1. FePd2Rh in I-4m2, #119: DFT-r2SCAN (remark: doubtful) M_orb for the most magnetic atomic species 0.056 μB
2. L12 PtNi3, -1% biaxial strain in the (111) plane: WC M_orb for the most magnetic atomic species 0.023 μB
3. full-Heusler MnCo2Al, +1.5% biaxial strain in the (001) plane, other dimensions held: DFT-PBEsol M_orb for the most magnetic atomic species 0.016 μB, elastic strain energy 6.991 meV/atom, average in-plane stress (σ_xx + σ_yy)/2 (tensile > 0) 6.506 GPa
4. Mn3CdGe2 in P6/mmm, #191: DFT-r2SCAN (remark: doubtful) M_orb for the most magnetic atomic species -0.003 μB
5. MnRhCoGe in F-43m, #216, +1% uniaxial strain along [111]: DFT-PBEsol M_orb for the most magnetic atomic species 0.022 μB, elastic strain energy 1.015 meV/atom, uniaxial normal stress (compression negative) 2.656 GPa
6. Mn4Co3Pt in P4/mmm: DFT (LDA) M_orb for the most magnetic atomic species 0.022 μB, VRH Poisson's ratio 0.323, longitudinal sound velocity v_l (polycrystalline) 5.525 km s⁻¹, transverse elastic wave velocity in the polycrystal 2.826 km s⁻¹, Debye temperature from elastic wave velocities 417.5 K
7. MnPdGa2 in P4/mmm, #123: WC (remark: not the ground state) M_orb for the most magnetic atomic species 0.033 μB
8. full-Heusler MnFe2Si, -1% biaxial strain in the (001) plane: DFT-PBEsol M_orb for the most magnetic atomic species 0.012 μB, elastic strain energy 0.273 meV/atom, average in-plane stress (σ_xx + σ_yy)/2 (tensile > 0) -1.028 GPa
9. NbNi2Fe in P4/mmm, #123: DFT-PBEsol M_orb for the most magnetic atomic species 0.045 μB
10. CaFe2Si2 in I4/mmm, #139, -3% uniaxial strain along [001], other dimensions held: DFT-r2SCAN (remark: doubtful) M_orb for the most magnetic atomic species 0.052 μB, elastic strain energy 8.998 meV/atom, uniaxial normal stress (compression negative) -6.466 GPa
11. Fe9Co2Ni in P4/mmm, #123: DFT (LDA) M_orb for the most magnetic atomic species 0.053 μB, VRH Poisson's ratio 0.310, longitudinal sound velocity v_l (polycrystalline) 6.409 km s⁻¹, transverse elastic wave velocity in the polycrystal 3.363 km s⁻¹, Debye temperature from elastic wave velocities 510.4 K
12. CuCo2Ni in I-4m2: DFT-PBEsol M_orb for the most magnetic atomic species 0.076 μB, isotropic shear modulus μ (Hill approximation) 92.75 GPa, aggregate Young's modulus Y (VRH) 243.5 GPa, elastic modulus C11 281.4 GPa, elastic modulus C12 176.5 GPa, elastic modulus C13 186.5 GPa
13. TiCoPtAl in F-43m, +2.4% uniaxial strain along [001], other dimensions held: DFT-PBEsol M_orb for the most magnetic atomic species 0.025 μB, uniaxial normal stress (compression negative) 4.007 GPa
14. Co3Pd2Ge3 in P3m1, #156: r2SCAN+rVV10 (remark: doubtful) M_orb for the most magnetic atomic species 0.072 μB
15. LaMnNP in P4/nmm, #129: DFT-PBEsol M_orb for the most magnetic atomic species 0.012 μB, VRH Poisson's ratio 0.284, longitudinal sound velocity v_l (polycrystalline) 6.436 km s⁻¹, transverse elastic wave velocity in the polycrystal 3.535 km s⁻¹, Debye temperature from elastic wave velocities 481.2 K
16. MnFeCoNi in I-4m2, #119, at 3 GPa: DFT-PBEsol M_orb for the most magnetic atomic species 0.043 μB
17. MnAgCuAl in F-43m, #216: DFT-PBEsol M_orb for the most magnetic atomic species 0.002 μB
18. B2 NiMn in Pm-3m, -0.5% biaxial strain in the (001) plane: DFT-PBEsol M_orb for the most magnetic atomic species 0.011 μB, elastic strain energy -0.072 meV/atom, average in-plane stress (σ_xx + σ_yy)/2 (tensile > 0) -0.100 GPa
19. NbMnRuGa in F-43m, #216, -4.5% biaxial strain in the (001) plane, other dimensions held: DFT (LDA) M_orb for the most magnetic atomic species 0.012 μB, elastic strain energy 106.0 meV/atom, average in-plane stress (σ_xx + σ_yy)/2 (tensile > 0) -30.30 GPa
20. Mn3Ge in Pm-3m: WC M_orb for the most magnetic atomic species 0.023 μB
21. Co3Ga in Pm-3m, #221, +2% biaxial strain in the (001) plane: DFT-PBEsol M_orb for the most magnetic atomic species 0.084 μB, elastic strain energy 2.024 meV/atom, average in-plane stress (σ_xx + σ_yy)/2 (tensile > 0) 1.149 GPa
22. CoPdNi in Imm2, +0.8% biaxial strain in the (001) plane: DFT-PBEsol M_orb for the most magnetic atomic species 0.084 μB, elastic strain energy 1.654 meV/atom, average in-plane stress (σ_xx + σ_yy)/2 (tensile > 0) 2.798 GPa
23. L10 FeNi in P4/mmm: DFT (LDA) M_orb for the most magnetic atomic species 0.067 μB
24. CoPd in P3m1: DFT-PBEsol M_orb for the most magnetic atomic species 0.096 μB
25. Mg3MnO4 in Pmmm, #47: DFT-PBEsol M_orb for the most magnetic atomic species -0.001 μB, VRH Poisson's ratio 0.240, longitudinal sound velocity v_l (polycrystalline) 8.490 km s⁻¹, transverse elastic wave velocity in the polycrystal 4.967 km s⁻¹, Debye temperature from elastic wave velocities 769.9 K
26. manganese diselenide in P-3m1, #164: rev-vdW-DF2 M_orb for the most magnetic atomic species 0.030 μB
27. ordered MnGe0.5Sn0.5 in P4/mmm, #123, on the lattice of Mn2GeAl: DFT (LDA) M_orb for the most magnetic atomic species 0.016 μB
28. CrPd2PtNi4 in P4/mmm, #123: DFT-r2SCAN (remark: not the ground state; doubtful) M_orb for the most magnetic atomic species 0.004 μB
29. Co2PtNi in Pmmm, #47: DFT (LDA) M_orb for the most magnetic atomic species 0.069 μB, VRH Poisson's ratio 0.291, longitudinal sound velocity v_l (polycrystalline) 5.722 km s⁻¹, transverse elastic wave velocity in the polycrystal 3.105 km s⁻¹, Debye temperature from elastic wave velocities 458.4 K
30. trimanganese silicide in P6_3/mmc, #194, on the lattice of Mn3Ge: DFT-r2SCAN (remark: doubtful) M_orb for the most magnetic atomic species 0.001 μB
31. FeCoNi6 in P4/mmm: DFT (LDA) M_orb for the most magnetic atomic species 0.058 μB, VRH Poisson's ratio 0.300, longitudinal sound velocity v_l (polycrystalline) 6.553 km s⁻¹, transverse elastic wave velocity in the polycrystal 3.501 km s⁻¹, Debye temperature from elastic wave velocities 538.0 K
32. FePdNi6 in P4/mmm: DFT (LDA) M_orb for the most magnetic atomic species 0.056 μB, VRH Poisson's ratio 0.314, longitudinal sound velocity v_l (polycrystalline) 6.218 km s⁻¹, transverse elastic wave velocity in the polycrystal 3.236 km s⁻¹, Debye temperature from elastic wave velocities 489.3 K